Simulation summary

According to r2SCAN+rVV10, C4H4ClN3 [P21/c, #14] has a formation energy of -0.11 eV/atom.
At the r2SCAN+rVV10 level, CsLiSnSe2 [C2/m, #12] shows a mean Bader charge (Cs) of 0.78 e, a mean Bader charge (Li) of 0.87 e, a mean Bader charge (Sn) of 0.75 e and a mean Bader charge (Se) of -1.20 e.
At the r2SCAN+U level, LiMoO2 [R-3m, #166] shows a hole mass (in the ab plane) of 2.8 m_e and a hole mass (along c) of 3.5 m_e.
At the DFT (r2SCAN) level, Pd6PtAg [Fm-3m, #225] shows a reflectance (450 nm) of 66 %, a reflectance (550 nm) of 68 %, a reflectance (633 nm) of 72 % and a reflectance (650 nm) of 72 %.
According to r2SCAN+U, Sr3La2CoFe4O15 [R-3m, #166] has a nearest neighbours (Fe–O) of 1.91 Å, a nearest neighbours (Co–O) of 1.93 Å, a nearest neighbours (La–O) of 2.62 Å and a nearest neighbours (Sr–O) of 2.73 Å.
According to DFT (r2SCAN), FeNiPt [Cm, #8] has a states at the Fermi level per eV per atom of its element (Fe 3d) of 0.73, a states at the Fermi level per eV per atom of its element (Ni 3d) of 0.75 and a states at the Fermi level per eV per atom of its element (Pt 5d) of 0.29.
According to r2SCAN+U, BaLuCo4O7 [Cc, #9] has a nearest neighbours (Co–O) of 1.83 Å, a nearest neighbours (Lu–O) of 2.19 Å and a nearest neighbours (Ba–O) of 2.74 Å.
According to r2SCAN+rVV10, In6IBr5 [C2/m, #12] has an energy above hull of 63 meV/atom, a cohesive energy of 2.70 eV/atom, a density of 4.96 g/cm³ and a formation energy with spin-orbit coupling of -0.631 eV/atom.
At the r2SCAN+U level, Li5VO4F [Cc, #9] shows a mean electron effective mass of 6.00 m_e.
At the DFT (r2SCAN) level, Zr8Fe2Pd [C2/m, #12] shows a states at the Fermi level per eV per atom of its element (Zr 4d) of 0.77, a states at the Fermi level per eV per atom of its element (Fe 3d) of 0.52 and a states at the Fermi level per eV per atom of its element (Pd 4d) of 0.27.
According to r2SCAN + spin-orbit coupling, C18H16Cl2N2O10 [P-1, #2] has a r2SCAN gap with the coupling of 1.64 eV.
At the DFT (r2SCAN) level, CaPt3P [I4mm, #107] shows a states at Fermi level with spin-orbit coupling of 0.60 per eV per atom and a cohesive energy with spin-orbit coupling of 5.10 eV/atom.